DFT results

Calculations on Sc2GeO5 (Cmcm) with HSE06 yield a theoretical bandgap energy of 5.2 eV.
With r2SCAN+rVV10, we obtain for Mg3CdSe4 (P-43m) a bulk modulus B0 of 51 GPa.
Calculations on the (010) surface of MnB (Cmcm) with PBEsol yield a γ_surf of 3.2 J/m^2.
Calculations on lammerite (Cu3(AsO4)2) (P21/c) with r2SCAN yield a ΔG(*OH) of 1.62 eV, an OER overpotential of 1.12 V, a ΔG(OH* → O*) of 2.35 eV and an unsigned offset of the step free energy ΔG(OH → O) from 1.6 eV of 0.75 eV.
Calculations on a TiNbTc(10-11) slab (P3m1) with r2SCAN yield a γ_surf of 2.7 J/m^2.
Calculations on an AgAlTe2(110) slab (I-42d) with r2SCAN+rVV10 yield a γ_surf of 0.4 J/m^2.
Calculations on an As4S6(110) slab (Fd-3m) with r2SCAN+rVV10 yield a γ_surf of 0.1 J/m^2.
Calculations on interstitial hydrogen in SrCo3Rh3As4 (P-6m2) with r2SCAN yield a binding energy of an extra hydrogen atom to the host lattice of -0.73 eV, a relaxation volume of one H interstitial of 4.4 Å³ and a total magnetic moment of the cell with one extra H atom relative to the pristine cell of 0.09 Bohr magnetons.
With BEEF-vdW, on RPBE's structures, we obtain for a Co2AlSi2(0001) slab (P-3m1) (slab: large) a COOH adsorption energy (BEEF-vdW) of -0.88 eV, a HCOO adsorption energy (BEEF-vdW) of -1.20 eV and an E_ads(COOH) − E_ads(HCOO) (BEEF-vdW) of 0.31 eV.
Calculations on Th3SnO7 (P4/nmm) with r2SCAN yield a high-frequency dielectric constant ε∞ (r2SCAN) of 4.97.
With r2SCAN+rVV10, we obtain for a Sr2PdO3(001) slab (Immm) a valence band maximum below the vacuum level of 3.0 eV.
With r2SCAN, we obtain for a Ti2Be2C3(01-15) slab (R-3m) a work function Φ of 4.2 eV.
With r2SCAN, we obtain for Hf4TlInPbB2N (R3m) a bulk modulus B0 of 109 GPa.
With band alignment in G0W0 (on r2SCAN's bands), we obtain for a BaZnSi3P4(10-1) slab (P2_1/m) a G0W0 ionization potential of 4.97 eV and a G0W0 electron affinity of the most stable surface of 3.51 eV.
Calculations on PuB2O6 (C2/c) with r2SCAN+rVV10 yield a calculated density of 5.39 g cm⁻³, a formation energy with respect to competing phases of -7 meV per atom and a cohesive energy of 6.38 eV per atom.
With r2SCAN, we obtain for SrMgB2O5 (P2_1) an atomic volume of 11 Å3/atom.
Calculations on MgSi(BO3)2 (R-3) with r2SCAN yield an atomic volume of 8 Å3/atom.
With r2SCANh, we obtain for RuBe8Ge7P16 (P-4) a formation energy per atom of -0.3 eV per atom.
Calculations on CdCN2 (R-3m) with HSEsol yield a theoretical bandgap energy of 3.6 eV.
With r2SCAN, we obtain for Mg2W3O8 (P6_3mc) a high-frequency dielectric constant ε∞ (r2SCAN) of 5.12.
With RPBE, we obtain for the (010) surface of Fe2ReIn (Cmcm) a RPBE-calculated adsorption energy E_ads for OH of 0.39 eV.
Calculations on matlockite-type PbIF with r2SCAN+rVV10 yield a magnetic moment of 0.0 Bohr magnetons per atom.
With r2SCAN+rVV10, we obtain for Zr4NbMo12SbO48 (P3) a formation energy per atom of -2.4 eV per atom.
With r2SCAN, we obtain for Cu2SnSb2 (P63/mmc) a formation energy per atom of 0.1 eV per atom.